NiPdSi$_2$ [P4mm, No. 99]; DFT (PBEsol); bulk modulus B$_0$ 179 GPa
WCo12 [Im-3]; DFT (r2SCAN); density of electronic states g(E) within roughly 0.4 eV on either side of the Fermi level 0.982 states/eV per atom; spin polarization P close to the Fermi level -70.03 %; largest single-site spin moment (m$_{max}$) 1.797 μ_B
HfPd$_2$In [P4/mmm, No. 123], -0.8% (001) biaxial strain; r2SCAN+SOC; density of electronic states g(E) within roughly 0.2 eV on either side of the Fermi level 0.458 states/eV per atom; ⟨v$_F$⟩ 4.527 10⁵ m/s; strain-induced change in total energy 1.501 meV per atom; mean in-plane normal stress in the tension-positive convention -1.477 GPa
YPdAl$_5$ [P4/mmm, No. 123]; PBEsol+SOC; density of electronic states g(E) within roughly 0.2 eV on either side of the Fermi level 0.312 states/eV per atom
Rb$_3$ClBr$_2$ [P-3m1, No. 164]; MACE-MPA-0+D3(BJ) (machine-learned potential) (remark: without LO-TO splitting); highest Γ-point phonon frequency 146 cm-1
TaBi$_2$ [Pnma, No. 62]; PET-OMat-S (machine-learned potential); lowest zone-centre optic mode frequency (negative when imaginary) 18.72 cm-1
CoRu5 [Amm2]; PET-OMat-S (machine-learned potential); enthalpy of formation 0.06 eV per atom
Ba$_2$PtO$_2$F$_2$ [I4/mmm, No. 139], -2.4% (110) biaxial strain; MACE-MPA-0 (machine-learned potential); strain-induced change in total energy 7.331 meV per atom; mean in-plane normal stress in the tension-positive convention -2.794 GPa
LiNbPtZn [F-43m, No. 216]; DFT (PBEsol); average volume per atom 14.3 Å3/atom
Ga2BNAs2 [P3m1]; DFT (PBEsol); enthalpy of formation -0.06 eV per atom
Rh$_4$CoAl$_5$ [P4/mmm, No. 123]; hybrid DFT (HSE06); average volume per atom 12.9 Å3/atom
Ca2NiAu3Ga4 [P-4m2]; DFT (PBEsol); lowest zone-centre optic mode frequency (negative when imaginary) 35.37 cm-1
Ta2RuPt [Cmmm], -1.6% uniaxial strain along [001]; DFT (PBEsol); density of electronic states g(E) within roughly 0.2 eV on either side of the Fermi level 0.645 states/eV per atom; strain-induced change in total energy 2.132 meV per atom; σ (uniaxial, tension positive) -1.480 GPa
spinel nickel orthogermanate, uniaxially strained by +1.5% along [110]; DFT (PBEsol); average volume per atom 9.9 Å3/atom
AgLuS$_2$ [R-3m, No. 166]; hybrid DFT (HSE06); calculated bandgap 3.12 eV
Ir$_4$N [Pm-3m, No. 221]; DFT (r2SCAN); enthalpy of formation 0.84 eV per atom
Sc2VAsO8 [Amm2], +1.5% biaxial strain in the (001) plane; PET-OMat-S (machine-learned potential); average volume per atom 13.7 Å3/atom
stibivanite-2M (Sb$_2$VO$_5$), spin-polarized, FM; mTASK; largest single-site spin moment (m$_{max}$) 1.214 μ_B
B2 rhodium aluminide [Pm-3m, No. 221], +1.5% biaxial strain parallel to (001), zero out-of-plane strain; hybrid DFT (HSE06); density of electronic states g(E) within roughly 0.2 eV on either side of the Fermi level 0.182 states/eV per atom; ⟨v$_F$⟩ 8.023 10⁵ m/s
La$_2$Au$_6$Al [P-3m1, No. 164], uniaxially strained by +1.6% along [0001]; DFT (PBEsol); density of electronic states g(E) within roughly 0.2 eV on either side of the Fermi level 0.460 states/eV per atom; σ (uniaxial, tension positive) 0.730 GPa
Sn2GeSi5 [Ima2]; hybrid DFT (HSE06); average volume per atom 23.8 Å3/atom
InB$_3$NP$_3$ [Pm, No. 6]; GFN1-xTB (tight binding); average volume per atom 13.5 Å3/atom
BeMg$_3$S$_4$ [I-42m, No. 121], lattice parameters set to BeCd$_3$S$_4$ values; hybrid DFT (HSE06); electron effective mass m* 0.26 m_e
YTlB2O6 [R-3]; hybrid DFT (HSE06); calculated minimum direct band gap 4.729 eV